AlTi2C (P6_3/mmc), W diffusion by exchange with a vacancy, starting from W on Al's site and a vacancy of Al, whose lowest pair has W moved to Ti's site
functional: r2SCAN
Bader charge on W in the most stable configuration: 0.07 e
magnetic moment of W in the lowest-energy state: 0.03 μ_B
defect-induced volume change upon relaxation, lowest-energy state: -1.9 Å^3
minimum W-C distance in the ground state: 2.10 Å

hydroxylated m-ZrO2(-111) at a bridging OH coverage of 4.5 nm⁻², W atom (bonded to 6 C) of intact adsorbed W(CO)6, coverage 0.75 per nm²
functional: r²SCAN on r²SCAN+rVV10 geometries
net Bader charge of the tungsten atom in the ground state: 1.57 e
q_Bader(W) with the core hole (hole charge included): 1.31 e
number of electrons gained by the adsorbate on core-hole formation from Bader analysis, which overestimates the charge transfer: 0.07